DFT results

Within PET-MAD-S 1.6 (machine-learned potential), TlBiTe2 (space group R3m) is found to have a cell volume per atom of 36.1 Å^3/atom.

Within SevenNet-0 (machine-learned potential), Ge3Se5O (space group P1) is found to have a cell volume per atom of 26.7 Å^3/atom.